Simulation summary

According to r2SCAN, the (112̄0) surface plane of La₃P₂ [R3̄m, rhombohedral] (thickness t = 8.3 Å) has a work function Φ of 2.62 eV.

According to HSE06, an arsenic-on-selenium substitution (site 4 of 4) in a sheet of ZrSn₂S₂Se₄ (1-in-12 replacement) (remark: doubtful: the k-mesh, or the interpolation on it, may be too coarse) has a work function Φ of 6.21 eV.

At the PBEsol level, the (112̄0) surface plane of Ti₄C₃Bi [R3̄m, rhombohedral] (thickness t = 7.9 Å) shows a work function Φ of 3.71 eV.

At the optB86b-vdW level, the (110) surface plane of orthorhombic NiGe (thickness t = 8.7 Å) shows a work function Φ of 4.64 eV.

According to LDA, the (100) surface plane of Mn₂Ga₅ [P4/mbm, tetragonal] (thickness t = 13.0 Å) has a work function Φ of 4.30 eV.

At the HSE03 level, a (0001) film of Cr₃N₂ (thickness ≈ 7 Å, O substituted for the outermost N) shows a work function Φ of 5.09 eV.

According to PBEsol, the (110) surface plane of HfTiCu [I4mm, tetragonal] (thickness t = 4.3 Å) has a work function Φ of 4.01 eV.

According to TM, the (100) surface plane of MgZn₂Al₂ [I4/mmm, tetragonal] (thickness t = 9.7 Å) has a work function Φ of 4.22 eV.

According to r2SCAN, the (100) surface of GdOs2Si2 [I4/mmm] (4.1 Å film) has a work function Φ of 4.48 eV.

According to r²SCAN+SOC, the (101) surface plane of BaRh₂Ge₂ [I4/mmm, tetragonal] (thickness t = 11.8 Å) has a work function Φ of 4.13 eV.

According to PBEsol, the (010) surface plane of PtNiCu₂Al₆ [Cm, monoclinic] (thickness t = 4.1 Å) has a work function Φ of 4.68 eV.

At the r2SCAN level, the (110) surface plane of Nb₂VW [Fm3̄m, cubic] (thickness t = 4.5 Å) shows a work function Φ of 4.45 eV.

At the LDA level, a neutral copper vacancy in a sheet of CuAsO₂ (32-atom supercell) (remark: doubtful) shows a work function Φ of 5.33 eV.

At the r2SCAN level, the (010) surface plane of Y₃Ru₂Ge₄ [C2/m, monoclinic] (thickness t = 8.6 Å) shows a work function Φ of 3.88 eV.

At the PBEsol level, the (010) surface plane of Sn₆AsTe₃S₂ [C2/m, monoclinic] (thickness t = 12.7 Å) shows a work function Φ of 4.57 eV.

At the HSE03+SOC level, a sheet of WReSSe₃ [Pmn2₁, orthorhombic] (number of layers: 1) (remark: doubtful: the cells may differ in a second way, such as a distortion that only some of them made, so their differences needn't come from the stated change) shows a work function Φ of 4.44 eV.

According to PBEsol, the (010) surface plane of Ca₂N₂S [C2/c, monoclinic] (thickness t = 5.8 Å) has a work function Φ of 3.09 eV.

At the HSE06 level, the (101̄0) surface plane of RhPdO₂ delafossite (thickness t = 4.4 Å) shows a work function Φ of 6.20 eV.

According to LDA, a sheet of MoReS₃Se [P2/m, monoclinic] (number of layers: 1) (remark: doubtful) has a work function Φ of 4.84 eV.

According to r2SCAN, the (112̄0) surface plane of PtPdAgB [R3m, rhombohedral] (thickness t = 6.1 Å) has a work function Φ of 4.79 eV.

At the HSEsol level, a (001) film of Ba3Ag2Sn2 (about 8 Å thick (on the ordered crystal's own axes), with Si for the outermost Sn) shows a work function Φ of 2.29 eV.

At the r²SCAN+rVV10 level, the (100) surface plane of FePt₂Ni [I4̄m2, tetragonal] (thickness t = 9.3 Å) shows a work function Φ of 4.99 eV.

At the PBEsol level, the (110) surface plane of IrCoGe₂ [P4/mmm, tetragonal] (thickness t = 6.2 Å) shows a work function Φ of 4.89 eV.

According to PBEsol, the (110) surface plane of rock-salt PbPo (thickness t = 7.0 Å) has a work function Φ of 4.41 eV.

At the r²SCAN+SOC level, the (100) surface plane of HfPt₇ [I4/mmm, tetragonal] (thickness t = 7.9 Å) shows a work function Φ of 5.14 eV.

According to r²SCAN+rVV10+SOC, the (110) surface plane of NbPt₂ [I4/mmm, tetragonal] (thickness t = 11.9 Å) has a work function Φ of 4.95 eV.

According to PBEsol, a (100) film of Au5Cu (about 10 Å thick, with Pd for the outermost Au) has a work function Φ of 5.07 eV.

At the AM05 level, the (100) surface of Co2PtNi3Al6 [P2/m] (18.3 Å film) (remark: doubtful) shows a work function Φ of 4.64 eV.

At the HSE06 level, the (001) surface plane of V₄Rh₄Co [I4/mmm, tetragonal] (thickness t = 7.3 Å) shows a work function Φ of 4.44 eV.

According to BEEF-vdW, the (100) surface plane of Cu₈In [I4/mmm, tetragonal] (thickness t = 15.5 Å) has a work function Φ of 4.49 eV.

According to MS0, the (110) surface of SnAu [Pm-3m] (7.4 Å film) has a work function Φ of 4.48 eV.

According to HSE06, the (112̄0) surface plane of SnHgS₂ [P3̄m1, trigonal] (thickness t = 10.9 Å) (remark: doubtful) has a work function Φ of 4.36 eV.